HSEsol gives Cs5Te3 [I4/m] a net magnetic moment of 0.0 μB/atom.
r2SCAN+rVV10 predicts that Hg3ZnTe4 [I-42m] has a volume of 33 Å³/atom.
AMSET (on r2SCAN's bands) predicts that SrPrCuSe3 [Pnma] has a mobility of electrons in the photodiode of 20.9 cm²/(V s) and a mobility of holes in the photodiode of 9.7 cm²/(V s).
r2SCAN+rVV10 gives ilmenite sodium bismuthate [R-3] a shear modulus of 33 GPa and a Young's modulus of 87 GPa.
r2SCAN predicts that CaPdZn [Pnma] has a formation energy of -0.6 eV/atom.
r2SCAN+rVV10 gives LiY3Te4 [I4/mmm] a volume of 29 Å³/atom.
DD-RSH-CAM with spin-orbit coupling gives Ca3Ta2O8 [I41/a] a calculated band gap of 7.3 eV.
TASK predicts that ZnInAsTe [R3m] has a calculated excess of the least direct gap over the band gap in TASK of 0.00 eV.
LDA against the same mixture relaxed again predicts that ZnAlPS [R3m] (compare: mixture) has an energy in LDA above the mixture of its competing phases of -7 meV per atom.
r2SCAN+DMFT at 600 K with a fixed double counting predicts that TiFe6Ga6 [Immm] has a daylight transmittance of a metal's 10 nm film by DMFT of 22 %, a paramagnet's gap in DMFT's optics of 0.0 eV, a weight of the conductivity under 0.5 eV by DMFT, as a share of the bands' of 68 %, an absorption coefficient at 5000 nm by DMFT of 25.6 per μm, a reflectance at 5000 nm by DMFT of 81 % and a solar absorptance of a flat surface by DMFT of 43.2 %.
phonons at Γ and the response to a field (r2SCAN) predicts that AgZn2InS4 [I-4] (temperature: 600, bands: hse06, carriers: electrons, doping: 19) has a static permittivity, as AMSET was given it of 9.2 and a polar phonon's effective energy of 37 meV.
r2SCAN predicts that Sr3CdO4 [R-3c] has a volume of 17 Å³/atom.